{"formula": "clean Mo(110) relative to clean a-HfO₂", "case": "initial uptake of MoF6 with no inhibitor, partial pressure of the precursor: 10 Pa", "xc": "transition-state theory on optB88-vdW//r2SCAN+rVV10 (no better than guessing on published processes)", "remark": "r2SCAN+rVV10 missed its lab check on sticking probabilities; first steps on ideal surfaces, not a film's selectivity; one patch of a glass that a learned potential made; this approach missed its lab check on selectivity; uptake on Mo(110) may be too high; uptake on bare HfO2 may be too high", "common logarithm of the uptake-rate ratio Mo(110)/bare HfO₂ at 250 °C": 0.0, "common logarithm of the uptake-rate ratio Mo(110)/bare HfO₂ at 400 °C": 0.0, "common logarithm of the uptake-rate ratio Mo(110)/bare HfO₂ at 550 °C": 0.0}